Calculations on MnFeP$_2$ in Pmn2$_1$ with HSE06 yield a calculated E$_{gap}$ of 0.00 eV.
With r2SCAN, we obtain for U$_2$Mn$_2$C$_3$ in C2/m a 6d-projected electron count per U site in the occupied bands of 2.7, a 5f-projected electron count per U site in the occupied bands of 2.9, a barycentre of the filled part of the U 5f band referenced to the Fermi energy of -1.23 eV, a 3d-projected electron count per Mn site in the occupied bands of 5.6, a barycentre of the filled part of the Mn 3d band referenced to the Fermi energy of -2.87 eV and a 2p-projected electron count per C site in the occupied bands of 3.0.